Task: estimate the r2SCAN meta-GGA result for Er2Rh3Si (10-11) (R-3m) (outermost layer Rh, subsurface Er).
Answer: work function φ 3.54 eV